Calculated properties

| Compound | Space group | Functional | Effective LO phonon energy ħω_LO [meV] |
|---|---|---|---|
| Sn2TeSe6 | C2/m | r2SCAN+rVV10 and r2SCAN | 20 |
| MgGa2Te2Se2 | P1 | r2SCAN+rVV10 and r2SCAN | 29 |
| PbTe₂ | Pa3̄ | r2SCAN+rVV10 and r2SCAN | 12 |
| Ag₂InBSe₄ | I4̄ | r2SCAN meta-GGA | 22 |
| Y₂MgSe₄ spinel | - | r2SCAN+rVV10 and r2SCAN | 31 |
| orthorhombic GeSe | - | r2SCAN+rVV10 and r2SCAN | 26 |
| rock-salt SrTe | - | r2SCAN+rVV10 and r2SCAN | 21 |
| Sr₂Bi₂O₂Se₃ | C2/m | r2SCAN meta-GGA | 24 |
| kyanite-type Al₂GeO₅ | P1̄ | r2SCAN meta-GGA | 95 |
| cubic PrAlO₃ | - | r2SCAN meta-GGA | 66 |
| marcasite-type OsTe₂ | - | r2SCAN meta-GGA | 26 |
| Ba₄Ag₄Si₂Te₉ | Pbam | r2SCAN+rVV10 and r2SCAN | 14 |
| KZnAs | P6₃/mmc | r2SCAN+rVV10 and r2SCAN | 23 |
| Mg₅CdO₆ | C2/m | r2SCAN meta-GGA | 77 |
| KPt₂Se₃ | R3̄m | r2SCAN+rVV10 and r2SCAN | 15 |
| perovskite LaRhO₃ | - | r2SCAN meta-GGA | 42 |